DFT results

Q: What does WC give for Ga2AlAs3 [Cm]?
A: The calculated band gap is 0.7 eV.